Computed values

monoclinic magnesium zinc oxide MgZn7O8 in C2/m, substitutional Ni impurity at the Zn site (Ni_Zn) (site 1 of 4), 1 in every 21 substituted by r2SCAN+rVV10 => ΔE_sub 0.81 eV
rhombohedral potassium indium bromide KInBr3 in R3 by PBEsol => average volume per atom 35.3 Å³/atom
(001)-oriented tetragonal Ca-Mg-Au compound CaMg4Au2 surface in P42/mnm, 11.1-Å-thick slab by HSE06 (remark: doubtful: it includes the strain energy of another functional's geometry) => surface formation energy 0.88 J/m^2
(001)-oriented scheelite-type scandium vanadate surface in I41/a, 7.9-Å-thick slab by HSE06 => average nearest-neighbor distance 1.773 Å, vertical distance between the film's topmost and bottommost nuclei 7.105 Å, minimum distance between any two atoms 1.677 Å